Compound, Space group, System, Theory, Remark, Result
W5Mo, C2/m, "(100) surface, 4.7 Å film", PBEsol, doubtful: this method may have relaxed the cell to another structure than the given one, surface formation energy 4.50 J/m²
monoclinic Ba3CaLa2Nb2O12, #6, -, SCAN+rVV10, doubtful, electron effective mass m* 1.04 m_0